DFT results

rVV10 run on diamond cubic Sn, Ir at a substitutional site (Ir_Sn), 1-in-32 replacement (remark: doubtful: it includes the strain energy of another functional's geometry) finished: ΔE_sub = 1.02 eV
r2SCAN-L run on YAu2Al4Si (P4/nmm), Pt substituting for Au (Pt_Au) (5-fold site), 1-in-8 replacement (remark: doubtful: it includes the strain energy of another functional's geometry) finished: ΔE_sub = -1.60 eV
DFT-r2SCAN run on wolframite-type NiMoO4, Hf substituting for Ni (Hf_Ni), 1-in-4 replacement (remark: not the ground state; doubtful) finished: ΔE_sub = -5.63 eV
PET-OMat-S (machine-learned potential) run on IrNiSi4 (R-3m), Ge substituting for Si (Ge_Si) (4-fold site), 1-in-16 replacement finished: ΔE_sub = 0.53 eV
DFT-HSE06 run on CaNb2Ru3 (P4/mmm), Zr substituting for Nb (Zr_Nb), 1-in-8 replacement finished: ΔE_sub = -0.84 eV
DFT-HSE06 run on TiWCoPt (Pmmm), Ta substituting for Ti (Ta_Ti), 1-in-8 replacement finished: ΔE_sub = 0.12 eV
PET-MAD-S 1.6 (machine-learned potential) run on Na10SrSn12 (I-43m), Pb substituting for Sn (Pb_Sn), 1-in-24 replacement finished: ΔE_sub = 0.06 eV
DFT-r2SCAN run on Ge2SnTe4 (P-1), Bi substituting for Ge (Bi_Ge), 1-in-10 replacement finished: ΔE_sub = -0.41 eV